Computed values

Task: estimate the rev-vdW-DF2//r2SCAN+rVV10 result for the reaction Mg-O-H* + SiH3(NiPr2) → Mg-O-SiH3* + HNiPr2 (next cycle's ligand exchange; following O-H* + MgCp2 → O-Mg(C5H5)* + CpH and then O-Mg(C5H5)* + H2O → O-Mg(OH)* + CpH; the grafted Mg is bonded to two O and one OH of the surface) on α-cristobalite SiO2(101) with 4.9 single silanols per nm² (1.63 nm² cell) (remark: not checked against measurements; includes a rearrangement of the surface; the reference surface relaxed to a lower form; the starting fragment isn't quite the equation's; the surface rearranged as it relaxed).
Answer: adsorption energy E_ads of the reactant (negative = exothermic) -1.06 eV

Task: estimate the rev-vdW-DF2//r2SCAN+rVV10 result for the etch step (*Ge)2(*GeH)GeI + HI(g) → (*Ge)2GeI2 + *GeH2 (HI breaking the Ge-Ge dimer bond) on H/Ge(100)-(2×1) with H-Ge-Ge-H dimers (A_cell = 1.28 nm²) (remark: not checked against measurements).
Answer: adsorption energy E_ads before reaction (negative = exothermic) -0.24 eV and E(product) − E(separated reactants) -0.26 eV

Q: What does HSE06-D3(BJ)//r2SCAN+rVV10 give for the reaction Si-H* + Zr(NEtMe)4 → Si-NEtMe* + ZrH(NEtMe)3 (ligand's swap with surface hydrogen) on Si(100)-(2×1), with one H on each dimer atom (1.18 nm² cell) (remark: not checked against measurements)?
A: The adsorption energy E_ads of the reactant (negative = exothermic) is -1.02 eV, the reaction energy from separated reactants to separated products is 0.35 eV, the energy change on going from infinitely separated reactants to surface-bound products, before any desorb is -0.76 eV and the volatile by-product desorption energy is 1.10 eV.

Task: estimate the ωB97M-V//r2SCAN+rVV10 result for the reaction O-H* + Fe(iPr-amd)2 → O-Fe(iPr-amd)* + HiPr-amd (first ligand exchange; iPr-amd = N,N'-diisopropylacetamidinato) on hydroxylated α-Al2O3(0001), with 15.3 bridging OH per nm² (1.37 nm² cell) (remark: not checked against measurements).
Answer: E_ads before reaction (negative = bound) -1.61 eV, reaction energy from separated reactants to separated products -0.53 eV, reaction energy for the lowest-energy site found, between separated reactants and separated products -0.89 eV, reaction energy excluding product desorption (separated reactants to adsorbed products) -1.68 eV and energy of desorption of the gaseous product 1.14 eV

Task: estimate the HSE06-D3(BJ)//r2SCAN+rVV10 result for the etch step (*N)SiF3 + H(g) → *N• + SiHF3(g) (H• breaking the last Si-N back bond, from the Si side; once the site has reacted with 2 HF) on β-Si₃N₄(0001) with 6.0 × 10¹⁴ F/cm² and 6.0 × 10¹⁴ NH/cm² (A_cell = 1.50 nm²) (remark: not checked against measurements).
Answer: adsorption energy E_ads before reaction (negative = exothermic) -0.03 eV, reaction energy from separated reactants to separated products 0.92 eV, final-state energy relative to the separated reactants (products still adsorbed) 0.51 eV and desorption energy E_des of the volatile product 0.41 eV

Task: estimate the r2SCAN+rVV10 result for the reaction N-AlMe2* + NH2 → N-AlMe(NH2)* + Me (ligand's substitution by a radical; following N-H* + AlMe3 → N-AlMe2* + CH4; the grafted Al is bonded to one N and one NH2 of the surface) on AlN(101̄0) fully covered by NH₂ on the top Al sites and H on the top N sites, one per site (in-plane supercell area 0.93 nm²) (remark: not checked against measurements).
Answer: E_ads before reaction (negative = bound) -0.37 eV, reaction energy from separated reactants to separated products -1.29 eV, reaction energy excluding product desorption (separated reactants to adsorbed products) -1.49 eV and energy of desorption of the gaseous product 0.21 eV

Task: estimate the HSE06-D3(BJ)//r2SCAN+rVV10 result for the reaction OH* + H2O2 → OOH* + H2O (surface group's replacement) on hydroxylated m-HfO₂(1̄11) surface with 2.3 nm⁻² terminal and 2.3 nm⁻² bridging OH (A_cell = 1.31 nm²) (remark: not checked against measurements; includes a rearrangement of the surface; the reference surface relaxed to a lower form; the surface rearranged as it relaxed).
Answer: adsorption energy E_ads of the reactant (negative = exothermic) -1.52 eV